Calculated properties

a-Si3N4 with 4.3 NH2 sites and 4.3 NH sites per nm² of surface, surface N atom (bonded to 2 H and Si; accepting an H bond from N, donating an H bond to N; 1.0 Å below the surface's top heavy atom; one of 5 alike)
functional: r²SCAN on r²SCAN+rVV10 geometries
remark: one small patch, and a learned potential made the glass; the surface is metastable, as it has a lower form
N Bader charge (ground state): -1.65 e
Bader charge on N in the core-hole state, including the charge of the hole: -1.42 e
initial-state ΔBE(N 1s) range across like atoms (max − min): 0.66 eV